First-principles data

According to r2SCAN, the (11-1) surface of MgTeO4 [P2/c] (ending in O over O and O) has an outer atoms move out from slab middle (O) of -0.06 Å.

At the HSE06 level, Y2P4O13 (110) [C222_1] (terminated by O (out of YPO2), with O, YPO (out of YPO2) and O beneath, from the bulk band edges) shows an electron affinity of 1.84 eV.